crystal; space group; system; method; remark; result
Li3SbO4; I4/mmm; -; PBEsol; -; "theoretical density 4.654 g/cc; average distance from each atom to its closest neighbor 2.016 Å; lattice parameter a 4.149 Å; lattice parameter c 8.565 Å; ⟨d⟩ from the Sb site to its 6 NNs 2.019 Å"
ordered ZnS0.2Se0.6Te0.2; R3m; -; r2SCAN; -; "theoretical density 6.262 g/cc; average distance from each atom to its closest neighbor 2.628 Å; lattice parameter a 3.761 Å; lattice parameter c 46.99 Å; ⟨d⟩ from the Zn site to its 6 NNs 2.681 Å"
Rh12V3Ti; Im-3m; -; r2SCAN; -; "theoretical density 10.95 g/cc; average distance from each atom to its closest neighbor 2.664 Å; lattice parameter a 7.580 Å; ⟨d⟩ from the Ti site to its 12 NNs 2.699 Å"
CuMoO4 (cupric molybdate); C2/c; -; rVV10; -; "theoretical density 5.097 g/cc; average distance from each atom to its closest neighbor 1.848 Å; lattice parameter a 6.561 Å; lattice parameter b 12.67 Å; lattice parameter c 4.770 Å; conventional unit-cell parameter β 132.7 deg"
AgBaPO4; P-42c; -; HSE06; -; "theoretical density 4.064 g/cc; average distance from each atom to its closest neighbor 1.813 Å; lattice parameter a 5.660 Å; lattice parameter c 8.679 Å"
Ni2Ru2Co; I4mm; -; PBEsol; -; "theoretical density 10.84 g/cc; average distance from each atom to its closest neighbor 2.509 Å; lattice parameter a 2.558 Å; lattice parameter c 17.73 Å; ⟨d⟩ from the Ru site to its 12 NNs 2.550 Å"
Ti2CoTe4; C2/m; -; r2SCAN; -; "theoretical density 7.034 g/cc; average distance from each atom to its closest neighbor 2.656 Å; lattice parameter a 13.96 Å; lattice parameter b 3.826 Å; lattice parameter c 6.615 Å; conventional unit-cell parameter β 117.3 deg"
Ba2PtO2F2; I4/mmm; -; r2SCAN; -; "theoretical density 7.366 g/cc; average distance from each atom to its closest neighbor 2.390 Å; lattice parameter a 4.147 Å; ⟨d⟩ from the Pt site to its 4 NNs 2.073 Å"
Cs2SrTe2O8; R-3m; -; HSE06; -; "theoretical density 4.716 g/cc; average distance from each atom to its closest neighbor 2.024 Å; lattice parameter a 6.216 Å"
Cd4PdPt; P4/mmm; -; r2SCAN; -; "theoretical density 9.581 g/cc; average distance from each atom to its closest neighbor 2.764 Å; lattice parameter a 4.507 Å; lattice parameter c 6.409 Å; ⟨d⟩ from the Cd site to its 4 NNs 2.765 Å"
Cu8W; I4/mmm; -; r2SCAN; doubtful: two programs disagree under PBEsol; theoretical density 10.56 g/cc
NiRb2F5; P4/mmm; antiferromagnetic order between adjacent (100) planes; r2SCAN; -; "theoretical density 3.764 g/cc; average distance from each atom to its closest neighbor 2.122 Å"
ordered ZrS0.4Se0.8Te0.8; P3m1; -; r2SCAN+D3(BJ); -; "theoretical density 5.529 g/cc; average distance from each atom to its closest neighbor 2.726 Å; lattice parameter a 3.827 Å; lattice parameter c 31.88 Å; ⟨d⟩ from the Zr site to its 6 NNs 2.750 Å"
FeMoB2; Amm2; -; r2SCAN; -; "theoretical density 7.661 g/cc; average distance from each atom to its closest neighbor 2.037 Å; lattice parameter a 3.029 Å; lattice parameter b 3.096 Å; lattice parameter c 8.015 Å; ⟨d⟩ from the Fe site to its 6 NNs 2.236 Å"
ZrTeBrI; R3m; -; r2SCAN+D3(BJ); -; "theoretical density 5.368 g/cc; average distance from each atom to its closest neighbor 2.966 Å; lattice parameter a 4.599 Å; lattice parameter c 21.56 Å; ⟨d⟩ from the Br site to its 3 NNs 2.660 Å"
HgCd2SeTe2; Imm2; -; r2SCAN; -; "theoretical density 7.880 g/cc; average distance from each atom to its closest neighbor 2.907 Å; lattice parameter a 4.204 Å; lattice parameter b 5.925 Å; lattice parameter c 12.85 Å; ⟨d⟩ from the Cd site to its 6 NNs 2.979 Å"